First-principles data

1. BaHfTe3 (space group Pnma): r2SCAN+rVV10 B/G ratio 1.76, longitudinal elastic wave velocity (v_l) 3.14 km/s, transverse speed of sound 1.79 km/s, average acoustic velocity 1.99 km/s, Debye characteristic temperature 184 K, κ_min 0.36 W/(m K)
2. La2PdAl (space group P4/mmm): DFT (r2SCAN) (remark: metallic, and in good metals electrons carry most of the heat) B/G ratio 3.03, longitudinal elastic wave velocity (v_l) 3.66 km/s, transverse speed of sound 1.75 km/s, average acoustic velocity 1.97 km/s, Debye characteristic temperature 198 K, κ_min 0.45 W/(m K)
3. Ca8Mg2Ir (space group C2/m): DFT (r2SCAN) (remark: metallic, and in good metals electrons carry most of the heat) B/G ratio 2.32, longitudinal elastic wave velocity (v_l) 3.89 km/s, transverse speed of sound 2.04 km/s, average acoustic velocity 2.28 km/s, Debye characteristic temperature 210 K, κ_min 0.42 W/(m K)
4. MnPd3Au2 (space group Cmmm): DFT (r2SCAN) B/G ratio 3.41, longitudinal elastic wave velocity (v_l) 4.04 km/s, transverse speed of sound 1.86 km/s, average acoustic velocity 2.09 km/s, Debye characteristic temperature 248 K, κ_min 0.69 W/(m K)